## amorphous TiO2 with 4.1 OH per nm², reaction O-H* + MoCl5 → O-MoCl4* + HCl at a full inhibitor layer of bis(dimethylamino)dimethylsilane (bound by SiMe2(NMe2)2 + H* → SiC4H12N* + C2H7N; 2.0 per nm²), 1.46 nm² cell, gas at 10 Pa
transition-state theory on HSE06-D3(BJ)//r²SCAN+rVV10 results
remark: not checked against measurements; its electronic state is in doubt; one patch of a glass that a learned potential made; with estimated vibrations
log10(k_rev/s⁻¹) at 400 °C: 7.7
log10 of the reaction probability at 400 °C: -2.1

## an isolated pair of neutral K and Sn atoms, lowest electronic state found, relative to the separate atoms
scalar-relativistic Hartree-Fock results
remark: not checked against measurements
energy relative to the separated atoms at R = 0.25 Å: 9877.4 eV
energy relative to the separated atoms at R = 0.3 Å: 6561.4 eV
energy relative to the separated atoms at R = 0.35 Å: 4428.5 eV
energy relative to the separated atoms at R = 0.4 Å: 3114.8 eV
energy relative to the separated atoms at R = 0.45 Å: 2266.4 eV
energy relative to the separated atoms at R = 0.5 Å: 1697.1 eV

## an isolated pair of neutral B and As atoms, lowest electronic state found, spin-unrestricted
scalar-relativistic CCSD(T) results
remark: unlike r2SCAN's
number of spin-up minus spin-down electrons with the atoms 1.6 Å apart: 0.00

## C11b MoSi2(110) / 4 atomic planes of bcc Ta(110) / C11b MoSi2(110) junction, listed from the bottom up, matched at 3:7:3 surface cells, strained by up to 2.1%, each crystal's close-packed rows turned from the last one's by 6° then 6°
r²SCAN results
remark: this method missed its lab check; an idealized interface
adhesion work at the Ta/top MoSi2 interface: 4.42 J m⁻²

## oxidation reaction between H2O2(aq) and the silicon-carbon bond of Si(OH)3-CH3 (cluster representation of a low-permittivity organosilicate), 3 further explicit waters, etchant at 1 mol/L, multistep oxidation
PBE0-D3(BJ)/SMD//B3LYP-D4 results
remark: this method missed its lab check; in ωB97M-V/SMD it lies below a neighboring minimum, so is no barrier from that side
Gibbs free energy of the first transition state (Si-O bond formation and 2 H transfers) relative to the separated reactants at 25 °C: 94.0 kJ mol⁻¹

## amorphous In-Ga-Zn oxide (In:Ga:Zn = 5:1:6), In atom (bonded to 6 O; 2.51 Å from the defect) at interstitial H (charge +1; as a hydroxyl; nearest metals Zn at 2.4 Å, Zn at 2.5 Å, In at 2.5 Å, Zn at 2.5 Å and Ga at 2.6 Å)
HSE06 on r²SCAN geometries results
remark: such values missed their lab check, which had only other elements; a learned potential made the glass
¹¹⁵In NQCC (C_Q): -243 MHz

## an isolated pair of neutral Mg and Fe atoms, lowest electronic state found, spin-unrestricted
scalar-relativistic r²SCAN results
number of spin-up minus spin-down electrons with the atoms 1 Å apart: 2
number of spin-up minus spin-down electrons with the atoms 1.1 Å apart: 2
number of spin-up minus spin-down electrons with the atoms 1.2 Å apart: 2
number of spin-up minus spin-down electrons with the atoms 1.3 Å apart: 2
number of spin-up minus spin-down electrons with the atoms 1.4 Å apart: 2
number of spin-up minus spin-down electrons with the atoms 1.5 Å apart: 4

## hydroxylated monoclinic ZrO2(-111) with 4.5 bridging OH nm⁻², reaction MoCl5 → MoCl4* + Cl* at a full inhibitor layer of acetic acid (bound by AcOH + OH* → C2H3O2* + H2O; 4.5 per nm²), 1.33 nm² cell, gas at 10 Pa
transition-state theory on HSE06-D3(BJ)//r²SCAN+rVV10 results
remark: not checked against measurements; a higher saddle may lie on the way; a surface atom is drawn up, over an unknown barrier; an unconfirmed saddle; other bonds change too; the product can fall back, so it assumes a further step that takes 1 s; with estimated vibrations
log10 of the net rate per site in s⁻¹ at 250 °C, for this reaction in the absence of competing ones: -4.0
log10 of the net rate per site in s⁻¹ at 400 °C, for this reaction in the absence of competing ones: -3.6
log10 of the net rate per site in s⁻¹ at 550 °C, for this reaction in the absence of competing ones: -3.3

## the reaction CCCHCC* → CHCC* + C2* on Al-terminated θ-CuAl2(001)
harmonic transition-state theory on rev-vdW-DF2 results
remark: this method missed its lab check on barriers; the surface itself rearranges
log10 of the reverse rate constant in s⁻¹ at 300 °C, per site at unit coverages: 6.6

## N dangling bond (backed by three Al) with S in place of the N near the interface of Al2O3 on Al0.25Ga0.75N(0001), 1.3 Å into the Al0.25Ga0.75N from interface 2, the N face, (000-1), of Al0.25Ga0.75N against Al2O3
HSE06 results
remark: one site in one model; shallow levels aren't counted
equilibrium defect charge state across the full band gap of Al0.25Ga0.75N: 0.00 e

## a-Ga2O3:O_i, mean over 8 sites with 3 Ga around the defect's anion, Fermi level at the conduction band minimum, against ½O2
HSE06 results
remark: a learned potential made the glass; not checked against measurements, and a related check on crystals missed
energy required to form the defect in charge state -2: -2.18 eV

## F-covered Si(100)-p(2×1) with all dimers doubly occupied (one F per dimer Si), C atom (in CH3; bonded to 3 H, and to Si of the surface) of reacted AlMe2Cl (split into CH3AlClF (with F from the slab, on F) and CH3 (on Si)), coverage 0.85 per nm²
PBEsol ΔSCF on r²SCAN+rVV10 geometries results
remark: not checked against measurements; other products may be lower
shift in C 1s binding energy from that of C bonded to 3 H and Al in gas-phase dimethylaluminum chloride (DMAC): -0.05 eV

## the reaction BH2Br* → BHBr* + H* on Mo(321)
r²SCAN+rVV10//rev-vdW-DF2 results
remark: the same calculation in rev-vdW-DF2 missed its lab check
energy barrier for the surface reaction from the adsorbed initial state: 0.59 eV
transition-state energy referenced to the vapor-phase reactant: -2.63 eV

## layered hexagonal (held flat) ZnO with Mg on 50% of the cation sites, clamped to the wurtzite phase's (0001) plane at -1% biaxial strain, one quasi-random Zn24Mg24O48 cell
r²SCAN+rVV10 results
crystal volume per cation-sublattice site: 20.81 Å³
unit-cell c/a ratio: 1.446
half the trace of the in-plane stress tensor (tensile positive): -27.6 GPa

## one Mo atom on free-standing graphene with a single C vacancy
r²SCAN+rVV10 results
remark: not checked against measurements; leaving the opening costs more
permeation barrier across the sheet, referenced to the landing site: 4.39 eV

## ligand substitution [Au(H2O)2]⁺ + C3H3N2⁻ → [Au(C3H4N2)(OH)] + H2O in aqueous solution, ligand, in any protonation state: imidazole
ωB97M-V/C-PCM//B3LYP-D4 with no outer waters results
remark: the same calculation in ωB97M-V/SMD missed its lab check
lg K for complex formation at 25 °C: 31.6

## F-decorated MoS2 single layer, 11.5 F adatoms per nm², reaction HF(g) → F(surface) + 1/2 H2(g), 1.40 nm² cell
rev-vdW-DF2//r²SCAN+rVV10 results
remark: not checked against measurements; a rebuilt layer, which a real surface needn't reach; its electronic state is in doubt
average reaction energy from zero to this coverage: 0.82 eV

## Al(C2H5)2(CH3) on Al-terminated Al3Ti(110)
detailed balance with unit sticking on rev-vdW-DF2 results
remark: this method missed its lab check on binding energies; some starts fell apart, so it may be short-lived
desorption rate constant at 200 °C, log10(k/s⁻¹): 8.0
desorption rate constant at 300 °C, log10(k/s⁻¹): 9.9
desorption rate constant at 400 °C, log10(k/s⁻¹): 11.1

## SiO2 in a low-density amorphous state, one Ar atom
rev-vdW-DF2 on r²SCAN+rVV10 geometries results
remark: not checked against measurements; the glass is a bond-switching model; in some cells the top is approximate, as no saddle converged
median E_a for permeation (highest transition state on the easiest route through the glass vs. the free gas, n = 5 cells): 0.10 eV
overall diffusion barrier along the optimal minimum-energy path (MEP) through the glass, referenced to the lowest-energy site (5-cell median): 0.35 eV

## amorphous SiOCN (hydrogen content 11 at.%, cell composition Si40O40N18C10H14), reaction Si-N + HCl → Si-Cl + H-N of one molecule with one Si-N bond, at one 1.75 Å bond picked for a low product, with the attacked Si bonded to 2 O and 2 N, and the leaving N to 3 Si at angles of 125° and 126° to the bond, at the transition state
r²SCAN+rVV10 results
remark: the glass is a bond-switching model; the highest of 2 saddles
Si–N distance for the scissile bond (attacked to departing atom): 1.95 angstrom
Si···Cl separation of the attacked centre and the guest molecule's Cl: 2.47 angstrom
Cl(molecule)–H(transferred) distance: 2.20 angstrom
distance between the leaving-group nitrogen and the transferring hydrogen: 1.04 angstrom

## a-InGaZnO (In:Ga:Zn = 1:1:2), O atom (bonded to 1 In and 3 Zn; 3.40 Å from the defect) at interstitial H (charge -1; as a hydroxyl; nearest metals Zn at 2.4 Å, Zn at 2.5 Å, In at 2.7 Å, Zn at 2.8 Å and Zn at 3.3 Å)
LAK on r²SCAN geometries results
remark: such values missed their lab check; a learned potential made the glass; metals trap two of the electrons, and in HSE06 such forms are almost never as stable as charge +1; includes a lasting rearrangement of the glass; the sign means little, as η is near 1
electric quadrupole coupling constant C_Q of the O-17 nucleus: 1.81 MHz

## amorphous InGaZnO4 (cooled at 3 K/ps), O atom (neighbours Ga at 1.80 Å (which has 3 O), Ga at 1.83 Å (4 O), Zn at 2.00 Å (4 O); 2.49 Å from the defect) at an O vacancy (charge +1; the missing O was bonded to 3 Ga; nearest metals Ga at 1.8 Å, Ga at 2.0 Å, Ga at 2.4 Å, Ga at 2.8 Å and Zn at 3.4 Å)
HSE06 on r²SCAN geometries results
remark: not checked against measurements; a learned potential made the glass; this form is never the stable one in HSE06
A_iso(¹⁷O): -35.9 MHz
smallest-magnitude principal component of the oxygen-17 hyperfine interaction: -22.8 MHz
oxygen-17 principal hyperfine parameter A of intermediate magnitude: -23.6 MHz
principal ¹⁷O hyperfine coupling constant of largest magnitude: -61.3 MHz

## a-Si3N4 with 4.3 NH2/nm² and 4.3 NH/nm², reaction Mo(CO)6 → MoC6O6(NH2)* (in which the surface's Si-N bond parts, with what it took from the surface in brackets) at a full inhibitor layer of butylamine (bound by BuNH2 → C4H11N*; 1.7 per nm²), less one molecule per cell,, 1.16 nm² cell
rev-vdW-DF2//r²SCAN+rVV10 results
remark: not checked against measurements; its edge-sharing tetrahedra may be unusually reactive; one patch of a glass that a learned potential made; the slab has a lower form
transition-state energy relative to the separated reactants: 0.63 eV
activation barrier relative to the adsorbed state: 1.11 eV
inhibitor-induced shift in transition-state energy (inhibited minus uninhibited surface, each at its best site): -0.41 eV
ΔE_rxn (separated reactants → adsorbed products): -0.67 eV

## thermal atomic layer deposition of rhodium from [Rh(acac)(cod)] and N2O on the Rh(111) surface, doses: 10 Pa for 2 s then 100 Pa for 10 s, with 5 s purges, acac: acetylacetonate, cod: 1,5-cyclooctadiene
a mean-field microkinetic model on r²SCAN+rVV10//rev-vdW-DF2 (worse than guessing on published processes) results
remark: this model missed its lab check; the model has no sink for the precursor's carbon, so any that stays limits growth; the slab's lower magnetic state isn't used; no growth of Rh, with solid C favoured; that may be false, as this functional puts deposition too far uphill
net number of Rh atoms deposited per unit area per cycle at 100 °C: 0.00 atoms/nm²

## Sr-doped, O-deficient tetragonal ZrO2 (P42/nmc) with Sr on 3.12% of cation sites and compensating vacancies on 1.56% of O sites, clamped to the polar phase's (111) plane at +3% biaxial strain, in its own lowest orientation, one quasi-random Zr31SrO63 cell
r²SCAN+rVV10 results
remark: the tetragonal cell is distorted, and is tetragonal only on average
mean BEC of Sr: 2.62 e
mean BEC of Zr: 5.31 e
mean BEC of O: -2.66 e

## C (Fd-3m), vacancy of C next to a vacancy of C, charge 0, spin 1, about C2 symmetry, nucleus: C with 4 C at 1.54 to 1.55 Å, 2.43 Å from the atom with the most spin, mean of 2 alike
r²SCAN on HSE06 geometries results
remark: the ground state is unsure; may be spin-contaminated
spin density integrated over the atom's Voronoi cell: 0.034 electrons

## Ge(111) capped by a monolayer of Cl, one on each topmost Ge, etch step H(g) → H (on its neighbour Ge), with none of the surface's bonds parted (the first reaction of H• near the Ge-Ge back bond of (*Ge)3GeCl), 1.25 nm² cell
transition-state theory on HSE06-D3(BJ)//r²SCAN+rVV10 with a CCSD(T) cluster correction results
remark: this method missed its lab check on barriers; a lower path may exist; another bond may react more easily; semilocal DFT tends to lower or remove radicals' barriers; the saddle may be that of another motion
log10 of the reaction rate per free site (s⁻¹) from the gas at 1 Torr and 25 °C: 1.9
log10 of the reaction rate per free site (s⁻¹) from the gas at 1 Torr and 250 °C: 3.3
log10 of the reaction rate per free site (s⁻¹) from the gas at 1 Torr and 600 °C: 4.1

## P42/nmc tetragonal ZrO2:(La,F), La on 3.12% of cation sites, F on 1.56% of anion sites, stress-free, one quasi-random Zr31LaO63F cell
LDA results
remark: the same calculation in r2SCAN+rVV10 missed its lab check
relative energy with respect to the ferroelectric Pca2_1 phase: 10.2 meV per formula unit

## Ir(111) (one adatom), reaction Ir* + HCOOH(g) → Ir(HCOO)(g) + 0.5 H2(g) at the added Ir atom (originally bonded to 3 Ir), 1.59 nm² cell
rev-vdW-DF2//r²SCAN+rVV10 results
remark: not checked against measurements; another spin state is close in energy; its electronic state is in doubt
energy change of the overall reaction per etched atom: 4.86 eV

## dissociative ionization of gaseous C2F5I into C2F5 + I⁺ + 2 e⁻ by electron impact, parent molecule: pentafluoroiodoethane
r²SCAN-D4//ωB97X-D3(BJ) results
thermochemical threshold at 0 K: 12.50 eV

## 3-atom Cu cluster on bare bixbyite In2O3(111), lowest form found, unreacted with the surface
rev-vdW-DF2 results
remark: the same calculation in r2SCAN+rVV10 missed its lab check
cluster binding energy per atom vs. separated adatoms on the surface (positive = bound): -0.03 eV
formation energy per atom with respect to bulk metal: 0.93 eV
E_b = (E_slab + n E_atom − E_cluster/slab)/n: 2.66 eV

## amorphous In-Ga-Zn oxide (In:Ga:Zn = 1:2:1), In atom (bonded to 5 O; 3.77 Å from the defect) at an O vacancy holding one H (charge +1; as H on metal; the missing O was bonded to 1 Ga and 3 Zn; nearest metals Zn at 1.7 Å, Zn at 1.9 Å, Zn at 2.1 Å, Ga at 2.7 Å and In at 3.5 Å)
LAK on r²SCAN geometries results
remark: such values missed their lab check, which had only other elements; a learned potential made the glass
¹¹⁵In NQCC (C_Q): -122 MHz